First-principles data

Within r2SCAN, a Ge dangling bond (backed by two Ge and one O) with added O near the interface of GeO2 on Ge(001) (0.8 Å into the Ge from interface 1) (remark: one site in one model; the site was built around H, so may be tight; a lower structure may be missing; the passivant also bonds to other atoms; its depth differs with its charge; not checked against measurements) is found to have a passivation reaction energy (negative if exothermic) exchanging atoms with O2 molecules (Fermi level at mid-gap of Ge) of -2.41 eV and a passivation reaction energy (negative if exothermic) from H2O, releasing H2 (Fermi level at mid-gap of Ge) of 0.08 eV.